Q: What does PW91 give for ordered In0.4Ga0.2Al0.4As in Cm?
A: The orientationally averaged effective hole mass (harmonic average) is 0.124 mₑ.

Task: estimate the HSE06@PBE result for a (010)-oriented AlGa2N3 surface in Imm2 (slab thickness = 9.5 Å).
Answer: valence band maximum below the vacuum level 6.77 eV

Task: estimate the DFT (r2SCAN) result for neutral F at an interstitial site (F_i) in Ca3Cl2Cu2O4 in I4/mmm (calculated in a cell of 44 atoms).
Answer: DOS near E_F (about ±0.4 eV) 0.148 states/eV per atom

Task: estimate the GLLB-SC result for wurtzite zinc monosulfide in P63mc.
Answer: calculated smallest valence-to-conduction band gap at the same k-point 3.527 eV
Experiment gives it a band gap of 3.91 eV (2H, 2 K, gap at Gamma).

Q: What does SevenNet-l3i5 (machine-learned potential) give for a (010)-oriented CHf2N2Ti surface in Imm2 (slab thickness = 6.8 Å)?
A: The γ_surf is 1.56 J/m^2.

Q: What does PET-OMAD-S (machine-learned potential) give for a (11-20)-oriented PbSSeSn surface in R3m (slab thickness = 4.3 Å)?
A: The γ_surf is 0.23 J/m^2.

Q: What does DFT (LDA) give for a neutral vacant Te site (Vac_Te) in magnesium telluride in P6422 (24-atom cell, Mg-rich growth conditions) (remark: doubtful: it includes the strain energy of another functional's geometry)?
A: The formation enthalpy is 2.11 eV.

Task: estimate the r2SCAN+D3(BJ) result for a (001)-oriented BiZn surface in Pbca (slab thickness = 8.3 Å).
Answer: valence band maximum below the vacuum level 4.21 eV

Q: What does DFT (LDA) give for a (010)-oriented ordered Hf0.5Ti0.5Si surface in Pmc21 (slab thickness = 15.4 Å)?
A: The DOS near E_F (about ±0.2 eV) is 0.629 states/eV per atom.

Task: estimate the WC result for a (11-20)-oriented ordered Mg0.5Zn0.5Se surface in R3m (slab thickness = 8.2 Å).
Answer: electron affinity χ 3.75 eV

Q: What does DFT-PBEsol give for a (11-20)-oriented CuPt-type In0.5Ga0.5As surface (slab thickness = 6.2 Å)?
A: The γ_surf is 0.61 J/m^2.

Q: What does SevenNet-0 (machine-learned potential) give for Al2GaO6Sc in R3?
A: The mean atomic volume is 9.8 Å³ per atom.